DFT results

At the PBEsol0 level, Na2SnGeCl6 [R3] (-0.5% uniaxial strain along [1-100]) shows a computed electronic band gap of 5.25 eV.